First-principles data

## [MoO2(C4H4O6)(OH)(H2O)]⁻ in aqueous solution, distorted octahedral, singlet, ligand bound by 1 alcohol O and 1 carboxyl O, protonated at alcohol O and carboxyl O; ligand, in any protonation state: L-tartrate
B3LYP-D4/C-PCM with no outer waters results
O-H bond length of the most positive H: 0.983 Å
zero-point energy: 360.4 kJ/mol
coordination number of Mo: 6

## an isolated pair of neutral Ne and Ta atoms, lowest electronic state found, relative to the separate atoms
scalar-relativistic ωB97M-V results
remark: not checked against measurements
interaction energy (0.25 Å apart): 6979.5 eV
interaction energy (0.3 Å apart): 4491.7 eV
interaction energy (0.35 Å apart): 2976.3 eV
interaction energy (0.4 Å apart): 2050.5 eV
interaction energy (0.45 Å apart): 1459.8 eV
interaction energy (0.5 Å apart): 1061.7 eV

## amorphous SiO2 with 4.1 OH per nm², tricarbonyl(trimethylenemethane)ruthenium adsorbed on a full inhibitor layer of 2,2,6,6-tetramethyl-3,5-heptanedione (enol) (bound by Hthd + OH* → C11H19O2* + H2O; 1.4 per nm²), less one molecule per cell,, 1.45 nm² cell
transition-state theory on r2SCAN+rVV10 results
remark: not checked against measurements; one patch of a glass that a learned potential made; the slab has a lower form; with estimated vibrations
Arrhenius activation energy of molecular desorption (250 °C): 0.70 eV
log10 of the prefactor of molecular desorption in s⁻¹ (250 °C): 17.6
log10 of the rate constant of molecular desorption in s⁻¹ (150 °C): 9.2
log10 of the rate constant of molecular desorption in s⁻¹ (250 °C): 10.8
log10 of the rate constant of molecular desorption in s⁻¹ (350 °C): 11.9

## gas-phase Si2H6 activation by Ir(acac)(CO) via oxidative addition to form Ir(SiH3)2(acac)(CO), acac: acetylacetonate
PBE0-D3(BJ)//ωB97X-D3(BJ) results
remark: the same calculation in ωB97M-V missed its lab check on transition metals' reaction enthalpies
reaction enthalpy at 298 K: -291.0 kJ/mol

## Hf(NEt2)4 adsorbed on 4H-SiC(0001), with one OH on each top Si atom, adsorbed as the whole molecule, 0.56 per square nanometre
r2SCAN+rVV10 results
remark: an idealized termination
net Bader charge on the adsorbate: 0.03 e
vacuum level shift on adsorption: -0.06 eV

## CuAu-I ordered As2GaIn in P-4m2, As_In, N↑ − N↓ equivalent to 0 μB at q = +2 and 1 μB at q = +1
r2SCAN + one-dimensional multiphonon theory with HSE06 coupling results
remark: depends on where the coupling is taken; such values missed their lab check badly, and real capture can be far faster
direct multiphonon capture cross-section at 300 K (hole capture at charge +1): 2.3e-17 cm²

## amorphous In-Zn oxide (In:Zn = 2:1), In atom (bonded to 5 O; 3.84 Å from the defect) at an O vacancy (charge +2; the missing O was bonded to 3 In; nearest metals In at 2.2 Å, In at 2.2 Å, In at 2.8 Å, In at 3.3 Å and In at 3.6 Å)
r²SCAN results
remark: not checked against measurements; a learned potential made the glass; includes a lasting rearrangement of the glass; without the cell's charged background, about 0.2 eV higher per unit of positive charge; with the core hole its sign may differ
initial-state In 1s binding-energy shift (relative to its element's mean in the defect-free film): 0.30 eV
initial-state In 1s binding-energy shift (relative to the same atom without the defect): 0.28 eV

## amorphous InGaZnO_x (In/Ga/Zn molar ratio 5/1/3), H atom (neighbours In at 1.88 Å (which has 5 O), In at 2.06 Å (6 O); nearest O at 2.44 and 2.46 Å) at interstitial H (charge -1; as H on metal; nearest metals In at 1.9 Å, In at 2.1 Å, Ga at 2.2 Å, Zn at 3.0 Å and Zn at 3.1 Å)
LAK on r2SCAN geometries results
remark: such values missed their lab check, which had only other elements; a learned potential made the glass; usually not the lowest form at this charge
quadrupole coupling C_Q of ²H: 0.031 MHz
field-gradient asymmetry η: 0.54

## the gas-phase reaction SiF3N(CH3)2 → CH3NCH2 + SiHF3
ωB97M(2)//PBE0-D3(BJ) results
remark: not checked against measurements
reaction enthalpy at 298 K: 167.7 kJ/mol

## F-adsorbed Cu(110) (θ = 11.2 F/nm², initially adsorbate-free surface), periodic surface cell, 0.72 nm² in area
rev-vdW-DF2//r2SCAN+rVV10 results
remark: a rebuilt layer, which a real surface needn't reach; r2SCAN+rVV10 missed its lab check on level shifts
work function: 6.06 eV
change in work function from the unmodified surface: 1.33 eV

## cubic InSb in F-43m, shifted antiphase boundary (APB) on the (110) plane, rigidly shifted along the boundary plane from the ideal structure, periodicity 30 Å
TASK on r2SCAN geometries results
remark: not checked against measurements; a shift away from the gap comes only from the repetition
computed band gap narrowing: 0.053 eV
valence band edge relative to the perfect crystal's: 0.132 eV
conduction band edge relative to the perfect crystal's: 0.079 eV

## gas-phase dissociative electron attachment e⁻ + SiH3(OMe) → SiH3⁻ + OCH3
CCSD(T)//ωB97X-D3(BJ) results
remark: not checked against measurements
thermochemical threshold energy at 0 K: 3.36 eV